Computed values

an O vacancy near the interface of amorphous Y2O3 on amorphous SiO2, 0.2 Å into the amorphous SiO2 from interface 1, at a site bonded to 2 Si + 1 Y; r²SCAN (remark: one site in one model; not converged with the cell's size; the same calculation in HSE06 missed its lab check); effective Hubbard correlation energy U of the defect at charge +1 -1.23 eV